Within HSE06, the Ba(Hf) defect in monoclinic hafnium oxide (space group No. 14) (charge -1, spin 1/2, about C1 symmetry, nucleus: Hf with 7 O at 1.98 to 2.33 Å, 2.28 Å from the atom with the most spin) (remark: this charge is never the stable one) is found to have a net spin on the atom (in its Voronoi cell) of -0.013 electrons, a net s spin on the atom (in its PAW sphere) of -0.001 electrons, a net p spin on the atom (in its PAW sphere) of -0.001 electrons and a net d spin on the atom (in its PAW sphere) of -0.012 electrons.

N(O)–Al(Ge) in tetragonal germanium dioxide (charge +1, spin 1/2, about C1 symmetry, nucleus: Ge with 5 O at 1.84 to 1.92 Å and 1 N at 1.94 Å, 1.94 Å from the atom with the most spin) was studied in HSE06 (remark: this charge is never the stable one), where its net spin on the atom (in its Voronoi cell) equals -0.005 electrons, its net s spin on the atom (in its PAW sphere) equals -0.004 electrons, its net p spin on the atom (in its PAW sphere) equals -0.007 electrons and its net d spin on the atom (in its PAW sphere) equals 0.001 electrons.

Interstitial Ru in 4H-SiC (space group P63mc) (4H polytype, charge -1, spin 1/2, about C1 symmetry, nucleus: Si with 3 C at 1.85 to 1.96 Å and 1 Ru at 2.16 Å, 2.16 Å from the atom with the most spin) was studied in DD-PBE0 on HSE06 geometries, where its net spin on the atom (in its Voronoi cell) equals 0.031 electrons.

In(Si)–Au(Si) in silicon (charge +1, spin 1/2, about Cs symmetry, nucleus: Si with 3 Si at 2.34 to 2.35 Å and 1 Au at 2.40 Å, with the most spin) was studied in DD-PBE0 on HSE06 geometries, where its net spin on the atom (in its Voronoi cell) equals 0.178 electrons.

F on O's site next to a vacancy of O in hexagonal La2O3 (space group P-3m1) (charge -3, spin 1, on the O site with 6 La at a mean 2.73 Å and the O site with 4 La at a mean 2.39 Å, about C1 symmetry, nucleus: La with 5 O at 2.35 to 3.01 Å and 1 F at 2.91 Å, with the most spin) was studied in HSE06 (remark: the ground state is unsure), where its net spin on the atom (in its Voronoi cell) equals 0.360 electrons, its net s spin on the atom (in its PAW sphere) equals 0.004 electrons, its net p spin on the atom (in its PAW sphere) equals 0.014 electrons, its net d spin on the atom (in its PAW sphere) equals 0.125 electrons and its net f spin on the atom (in its PAW sphere) equals 0.020 electrons.

P(N)–P(N) in gallium nitride (charge +1, spin 1/2, about Cs symmetry, nucleus: P with 4 Ga at 2.23 to 2.29 Å, part of the defect and with the most spin, mean of 2 alike) was studied in HSE06 (remark: this charge is never the stable one), where its net spin on the atom (in its Voronoi cell) equals 0.284 electrons, its net s spin on the atom (in its PAW sphere) equals 0.011 electrons, its net p spin on the atom (in its PAW sphere) equals 0.181 electrons and its net d spin on the atom (in its PAW sphere) equals 0.004 electrons.

Within r2SCAN on HSE06 geometries, Mg on In's site next to Zn on In's site in bixbyite In2O3 (space group Ia-3) (charge -1, spin 1/2, on the In site with 6 O at a mean 2.18 Å and the In site with 6 O at a mean 2.19 Å, about C1 symmetry, nucleus: In with 6 O at 2.13 to 2.25 Å, 4.8 Å from the atom with the most spin) (remark: this charge is never the stable one) is found to have a net spin on the atom (in its Voronoi cell) of 0.001 electrons.

Within HSE06, Ti(Al)–Hf(Al) in aluminum nitride (charge -1, spin 3/2, about C1 symmetry, nucleus: Hf with 4 N at 2.02 to 2.15 Å, part of the defect, 2.75 Å from the atom with the most spin) (remark: the ground state is unsure) is found to have a net spin on the atom (in its Voronoi cell) of 0.456 electrons, a net s spin on the atom (in its PAW sphere) of 0.006 electrons, a net p spin on the atom (in its PAW sphere) of 0.017 electrons and a net d spin on the atom (in its PAW sphere) of 0.285 electrons.

H(i)–Si(B) in hexagonal boron nitride (at the measured lattice, charge +1, spin 1/2, about Cs symmetry, nucleus: Si with 3 N at 1.69 to 1.80 Å, part of the defect and with the most spin) was studied in HSE06 (remark: this charge is never the stable one), where its net spin on the atom (in its Voronoi cell) equals 0.578 electrons, its net s spin on the atom (in its PAW sphere) equals 0.109 electrons, its net p spin on the atom (in its PAW sphere) equals 0.183 electrons and its net d spin on the atom (in its PAW sphere) equals 0.008 electrons.

Within HSE06, the Ir(Ti) defect in tetragonal strontium titanate (space group No. 140) (charge 0, spin 1/2, about C1 symmetry, nucleus: Sr with 12 O at 2.65 to 2.87 Å, 3.38 Å from the atom with the most spin) (remark: some of the distortion may be the host's own) is found to have a net spin on the atom (in its Voronoi cell) of 0.000 electrons.

Zn(Ga)–Mg(Ga) in gallium phosphide (charge -1, spin 1/2, about Cs symmetry, nucleus: P with 2 Ga at 2.32 Å, 1 Zn at 2.36 Å and 1 Mg at 2.52 Å, with the most spin) was studied in r2SCAN on HSE06 geometries (remark: probably depends on the cell's size), where its net spin on the atom (in its Voronoi cell) equals 0.235 electrons.

Within HSE06, V(Hf)–W(Hf) in ordered Hf0.5Zr0.5O2 (space group No. 7) (polar orthorhombic phase, Hf and Zr in alternate (001) planes, charge -1, spin 1/2, about C1 symmetry, nucleus: Hf with 7 O at 2.02 to 2.29 Å, 3.26 Å from the atom with the most spin) (remark: this charge is never the stable one) is found to have a net spin on the atom (in its Voronoi cell) of -0.002 electrons and a net d spin on the atom (in its PAW sphere) of -0.002 electrons.

Ti(Si)–Si(N) in beta-silicon nitride (space group No. 176) (charge 0, spin 1/2, on the N site with 3 Si at a mean 1.73 Å, about Cs symmetry, nucleus: Si with 4 N at 1.72 to 1.73 Å, 3.53 Å from the atom with the most spin, mean of 2 alike) was studied in DD-PBE0 on HSE06 geometries, where its net spin on the atom (in its Voronoi cell) equals 0.004 electrons.

Within r2SCAN on HSE06 geometries, V(Ge)–N(Ge) in germanium (at the measured lattice, charge -2, spin 1/2, about Cs symmetry, nucleus: Ge with 4 Ge at 2.45 to 2.49 Å, 4.33 Å from the atom with the most spin, mean of 2 alike) (remark: probably depends on the cell's size; sensitive to the k-mesh) is found to have a net spin on the atom (in its Voronoi cell) of 0.036 electrons.

Within PBEsol on HSE06 geometries, Ga(Zn)–Cu(Zn) in zinc oxide (charge +1, spin 1/2, about C1 symmetry, nucleus: Cu with 4 O at 1.91 to 2.20 Å, part of the defect and with the most spin) is found to have a net spin on the atom (in its Voronoi cell) of 0.581 electrons.

The Ni(C) defect in diamond (carbon) (charge +1, spin 1/2, about C2v symmetry, nucleus: C with 4 C at 1.52 to 1.56 Å, 2.47 Å from the atom with the most spin, mean of 4 alike) was studied in r2SCAN on HSE06 geometries, where its net spin on the atom (in its Voronoi cell) equals -0.003 electrons.